First-principles data

At the r2SCAN level, YPt2Ge2 [P4/nmm] shows an ε_2 at 3 eV excluding the intraband (Drude) term of 10 and an ε_2 at 5 eV excluding the intraband (Drude) term of 7.8.
According to r2SCAN, Y4RuIr [No. 14] has a free-carrier plasma energy without interband screening of 2.37 eV, a position of the lowest plasmon resonance of 12.76 eV, a total solar absorptance of an opaque surface of 46 %, a fraction of daylight transmitted by a 10-nm-thick film of 27 %, an energy width ΔE of the hyperbolic window of 0.00 eV and an average interband dielectric loss factor ε″ over the 800–2500 nm band of 34.
According to r2SCAN, Ba3Au3Ga2 [Cmcm] has a density of states at the Fermi level of 0.61 per eV per atom.
At the r2SCAN level, SrIrPdGa2 [No. 129] shows an elastic constant C11 of 138 GPa, an elastic constant C12 of 74.4 GPa, an elastic constant C13 of 102 GPa, an elastic constant C33 of 141 GPa, an elastic constant C44 of 35.5 GPa and an elastic constant C66 of 7.8 GPa.
According to r2SCAN+U, Cu3CoO6 [No. 65] has a L* (CIELAB colour) of 73, a CIE 1976 a* coordinate of 0.00, a b* coordinate in CIELAB colour space of 1 and a CIELAB chroma C* of 1.
According to r2SCAN+rVV10, C6H8KNO4 [No. 15] has a magnitude of e²qQ/h at the N site of 1.26 MHz and a highest zero-field quadrupole resonance frequency of the N nuclei of 1.06 MHz.
According to r2SCAN+rVV10, Rb4Ce3USe8 [No. 166] has a μ_0M_s of 0.13 T.
According to r2SCAN+rVV10, La3SnO [No. 221] has a theoretical electronic band gap of 0.00 eV.
At the r2SCAN+rVV10 level, K4Pu3TiTe8 [R-3m] shows a 3p orbital population per K atom (occupied states) of 6.0, a barycentre of the filled part of the K 3p band referenced to the valence band edge E_v of -14.34 eV, a 6d orbital population per Pu atom (occupied states) of 2.1, a 5f orbital population per Pu atom (occupied states) of 5.4, a barycentre of the filled part of the Pu 5f band referenced to the valence band edge E_v of -0.87 eV and a 3d orbital population per Ti atom (occupied states) of 2.6.
At the r2SCAN level, Ag12ZnSn3 [No. 123] shows a wavelength of the dip in R(λ) of 480 nm and a R at the reflectance dip of 58 %.
According to r2SCAN, Zr2Ti5NbCo2 [No. 127] has a L* (CIELAB colour) of 81, a CIE 1976 a* coordinate of 0.00, a b* coordinate in CIELAB colour space of 2 and a CIELAB chroma C* of 2.
At the r2SCAN level, Ag4ZnGa4 [No. 139] shows an electric field gradient (EFG) V_zz at silver nuclei of 1.25 ×10²¹ V/m², a (V_xx − V_yy)/V_zz at the Ag site of 0.41, an electric field gradient (EFG) V_zz at zinc nuclei of -1.92 ×10²¹ V/m², a (V_xx − V_yy)/V_zz at the Zn site of 0.00, a magnitude of e²qQ/h at the Zn site of 5.67 MHz and a highest zero-field quadrupole resonance frequency of the Zn nuclei of 1.70 MHz.